Simulation summary

[PET-OMAD-S (machine-learned potential)] InAl3AsSb3 (R3m), on the lattice of GaAl3AsSb3: lowest optical phonon frequency at Γ (imaginary shown as negative) = 23.75 cm⁻¹
[r2SCAN+D3(BJ)] NaBrF2 (P6_3/mmc, No. 194): lowest optical phonon frequency at Γ (imaginary shown as negative) = -46.67 cm⁻¹, ⟨ε∞⟩ = 2.385, long-wavelength refractive index n∞ averaged over polarisation directions = 1.544
[vdW-DF2] TiS (P63/mmc): lowest optical phonon frequency at Γ (imaginary shown as negative) = 206.2 cm⁻¹
[PET-OMat-S (machine-learned potential)] Nb5VMo2 (C2), -1.5% uniaxial strain along [100]: lowest optical phonon frequency at Γ (imaginary shown as negative) = 144.9 cm⁻¹
[MACE-MPA-0 (machine-learned potential)] BaFe2Si2N (I4/mmm, No. 139): lowest optical phonon frequency at Γ (imaginary shown as negative) = 113.0 cm⁻¹
[PBEsol] Sr2HfPtO6 (C2/m, No. 12) (remark: doubtful: two programs disagree under PBEsol): lowest optical phonon frequency at Γ (imaginary shown as negative) = 63.36 cm⁻¹
[PET-OMAD-S (machine-learned potential)] Hg3STe2 (Cmc2_1, No. 36): lowest optical phonon frequency at Γ (imaginary shown as negative) = 15.64 cm⁻¹, average κL at 300 K = 0.334 W m-1 K-1, lattice thermal conductivity (κxx + κyy + κzz)/3 at 300 K with one isotope per element = 0.335 W m-1 K-1
[CHGNet 0.3.0 (machine-learned potential)] AlVO4 (F-43m): lowest optical phonon frequency at Γ (imaginary shown as negative) = -98.46 cm⁻¹
[PBEsol] Ba3Ti2SnO9 (P-3m1, No. 164): lowest optical phonon frequency at Γ (imaginary shown as negative) = 85.62 cm⁻¹, ⟨ε∞⟩ = 5.735, long-wavelength refractive index n∞ averaged over polarisation directions = 2.395, birefringence (ne − no) = -0.023
[r2SCAN] NaHClBr (Cm, No. 8), -0.75% biaxial strain in the (100) plane: lowest optical phonon frequency at Γ (imaginary shown as negative) = 71.79 cm⁻¹, ⟨ε∞⟩ = 2.441, long-wavelength refractive index n∞ averaged over polarisation directions = 1.562
[PET-OMAD-S (machine-learned potential)] LaScPt2Zn (I-4m2, No. 119), +3% biaxial strain in the (001) plane: lowest optical phonon frequency at Γ (imaginary shown as negative) = 51.29 cm⁻¹
[MACE-MPA-0 (machine-learned potential)] WPtNi2 (I-4m2): lowest optical phonon frequency at Γ (imaginary shown as negative) = 137.9 cm⁻¹
[vdW-DF2] Sc2CuAl (P4/mmm, No. 123): lowest optical phonon frequency at Γ (imaginary shown as negative) = 119.6 cm⁻¹
[MACE-MPA-0 (machine-learned potential)] LiRh (P-6m2, No. 187): lowest optical phonon frequency at Γ (imaginary shown as negative) = 148.6 cm⁻¹
[r2SCAN] AgLa2Y (I-4m2, No. 119), on the lattice of MgLa2Y: lowest optical phonon frequency at Γ (imaginary shown as negative) = -47.83 cm⁻¹
[r2SCAN] LaNiGa5 (P4/mmm): lowest optical phonon frequency at Γ (imaginary shown as negative) = 12.87 cm⁻¹
[PET-OMat-S (machine-learned potential)] Mg4PdIn (I422, No. 97): lowest optical phonon frequency at Γ (imaginary shown as negative) = 84.16 cm⁻¹
[MACE-MPA-0 (machine-learned potential)] Ba2Ga2O5 (Imma, No. 74): lowest optical phonon frequency at Γ (imaginary shown as negative) = -189.1 cm⁻¹
[r2SCAN] CaLaNiCu (Amm2, No. 38): lowest optical phonon frequency at Γ (imaginary shown as negative) = 79.80 cm⁻¹
[HSE06] Ga4Al3PAs6 (R3m, No. 160), -3% uniaxial strain along [0001]: lowest optical phonon frequency at Γ (imaginary shown as negative) = 39.08 cm⁻¹
[BEEF-vdW] ZrPtSn (F-43m, No. 216), +3% uniaxial strain along [001], other dimensions held: lowest optical phonon frequency at Γ (imaginary shown as negative) = 146.0 cm⁻¹
[rigid-ion Morse (force field)] wurtzite ZnO (P6_3mc, No. 186), -0.5% uniaxial strain along [1-100]: lowest optical phonon frequency at Γ (imaginary shown as negative) = 109.5 cm⁻¹
[PBEsol] Ca2AlSi (Amm2, No. 38): lowest optical phonon frequency at Γ (imaginary shown as negative) = 150.5 cm⁻¹, electron-phonon coupling strength λ = 0.202, electronic mean free path at T = 300 K = 8.911 nm
[PBEsol] Co2Zn2Ge (P-3m1), -2.4% uniaxial strain along [11-20]: lowest optical phonon frequency at Γ (imaginary shown as negative) = 119.0 cm⁻¹